First-principles data

4H-SiC [P63mc], Tc on Si's site, 4H polytype, charge 0, spin 1/2, on the quasi-cubic site of Si, about C1 symmetry, nucleus: C with 3 Si at 1.87 to 1.88 Å and 1 Tc at 2.04 Å, 2.04 Å from the atom with the most spin by DD-PBE0 on HSE06 geometries => isotropic ¹³C hyperfine coupling a -13.1 MHz, axial ¹³C hyperfine coupling b (A∥ = a + 2b) 1.79 MHz, net spin on the atom (in its Voronoi cell) 0.014 electrons